| Formula | Space group | System | Method | Remark | Isotropic ²⁷Al hyperfine coupling a [MHz] | Axial ²⁷Al hyperfine coupling b (A∥ = a + 2b) [MHz] |
|---|---|---|---|---|---|---|
| wurtzite aluminum nitride | P6$_3$mc, #186 | Si–Ti complex ($\mathrm{Si_{Al}}$–$\mathrm{Ti_{Al}}$), charge -1, spin 3/2, about C1 symmetry, nucleus: Al with 4 N at 1.82 to 1.91 Å, 3.32 Å from the atom with the most spin | DFT-HSE06 | the isotropic part lacks core polarization | 9.17 | 0.43 |
| α-Al2O3 | R-3c | Ca on Al's site next to Mg on Al's site, charge -1, spin 1/2, about C1 symmetry, nucleus: Al with 6 O at 1.85 to 1.98 Å, 2.8 Å from the atom with the most spin | PBEsol on HSE06 geometries | the isotropic part lacks core polarization | -10.4 | 0.64 |